First-principles data

Within transition-state theory on rev-vdW-DF2//r2SCAN+rVV10 (no better than guessing on published processes), the initial uptake of MoO2Cl2 with no inhibitor on H:Si₀.₅Ge₀.₅(100)-2×1 (one H per dimer atom) vs a-HfO₂ (6.7 OH nm⁻²) (at 10 Pa precursor) (remark: this method missed its lab check on sticking probabilities; first steps on ideal surfaces, not a film's selectivity; one patch of a glass that a learned potential made; the limits are for a further step that takes 1 s or no time; this approach missed its lab check on selectivity) is found to have a common logarithm of the uptake rate on H-terminated SiGe normalized to that on HfO₂ (lower limit, 250 °C) of -9.9, a common logarithm of the uptake rate on H-terminated SiGe normalized to that on HfO₂ (lower limit, 400 °C) of -9.1, a common logarithm of the uptake rate on H-terminated SiGe normalized to that on HfO₂ (lower limit, 550 °C) of -7.7, a high end of the range of log10 uptake rate ratios for H-capped SiGe over HfO₂ at 250 °C of -7.3, a high end of the range of log10 uptake rate ratios for H-capped SiGe over HfO₂ at 400 °C of -6.5 and a high end of the range of log10 uptake rate ratios for H-capped SiGe over HfO₂ at 550 °C of -5.7.